Calculated properties

monoclinic HfO$_2$(001) after fluorination, with 7.6 F atoms/nm² in bridge sites, surface Hf atom (bonded to 4 O and 2 F, and to O of the adsorbate; 1.0 Å below the adsorbate-free surface's top heavy atom) beside intact adsorbed iPrOH, θ = 0.95 nm⁻² by r2SCAN ΔSCF on r2SCAN+rVV10 geometries (remark: its lab check passed, but had no case like this; one of several forms of this termination; the surface is metastable, as it has a lower form; less sure for a transition metal in a compound) → hafnium 4f7/2 core-electron binding energy shift (ΔCEBE) from the same level in the substrate 0.13 eV, ΔBE_initial(Hf 4f7/2) vs. substrate peak -0.17 eV, final-state (screening) contribution to the Hf 4f7/2 binding energy shift from the substrate line 0.30 eV
alpha-quartz SiO$_2$ [P3$_2$21, trigonal], Ge$_{\mathrm{Si}}$–Cu$_{\mathrm{i}}$ pair, charge +2, spin 1/2, about C1 symmetry, nucleus: Ge with 4 O at 1.68 to 1.81 Å, part of the defect, 2.84 Å from the atom with the most spin by DFT-HSE06 → e²qQ/h of ⁷³Ge -52.5 MHz, η$_Q$ 0.83, Voronoi spin population of the atom 0.000 electrons, local s-channel spin population (PAW-sphere projection) -0.001 electrons, d-projected spin magnetization within the atom's PAW sphere -0.001 electrons
bare amorphous Al2O3, ligand transfer O* + NbCl5 → O-NbCl4* + Cl*, which hands Cl to a top Al atom (originally bonded to 3 O), 1.11 nm² cell by RPBE//r2SCAN+rVV10 (remark: not checked against measurements; one patch of a glass that a learned potential made) → ΔE from the separated reactants to the product -0.75 eV
beta-Ga$_2$O$_3$, Ce$_{\mathrm{Ga}}$, 1×10²⁰ defects per cm³ on octahedral gallium sites, each of charge +1, ignoring scattering by free electrons and holes by PBEsol (partly with r2SCAN force constants) + T-matrix and Boltzmann transport (remark: the same calculation in r2SCAN missed its lab check on dopants that give free carriers; the defect's scattering is probably a little low; the longest shear waves are probably too slow) → average rate of phonon scattering by defects at 1 THz from bond-stiffness changes alone 0.85 ns⁻¹
single Mn adatom on 3% biaxially tensile-strained Pt(111) by transition-state theory on PBEsol (remark: not checked against measurements) → site-to-site jump frequency per path along the easiest direction at 25 °C 5e+09 s⁻¹, site-to-site jump frequency per path along the easiest direction at 100 °C 1.8e+10 s⁻¹, site-to-site jump frequency per path along the easiest direction at 250 °C 7.7e+10 s⁻¹
GaN(0001), with H on three in four of the top Ga atoms, recoil ejection of N from the surface, 11.93 eV N recoil perpendicular to and away from the surface, site 2.31 Å below the outermost atom, 4 N–Ga surface bonds, cell area 1.05 nm², 0 K, one run by r2SCAN molecular dynamics → PE gain (t = 50.73 fs) 8.03 eV, PE gain (t = 67.12 fs) 10.07 eV, PE gain (t = 87.45 fs) 8.92 eV
2H-AlN, N$_{\mathrm{i}}$–N$_{\mathrm{i}}$ pair, charge state 0, C1 symmetry by PBEsol at r2SCAN's lattice → minimum N-N bond distance at the defect site 1.258 Å
β-Si$_3$N$_4$(0001) covered with NH$_2$ (6.0 nm⁻²) and NH (6.0 nm⁻²), band of the C-C stretch of CH3 bonded to C (mixed with the rock of CH3 bonded to C; the 2nd highest in wavenumber of 3 such; 2 modes per cell) at the reacting site after the step N-H* + Mo(NtBu)2(NMe2)2 → N-Mo(NtBu)2(NMe2)* + HNMe2, in-plane cell area of 1.5 nm² by DFT-PBEsol (remark: not checked against measurements; the product may have lower forms) → I$_{IR}$ per cell (E ⊥ surface) 3.8 km/mol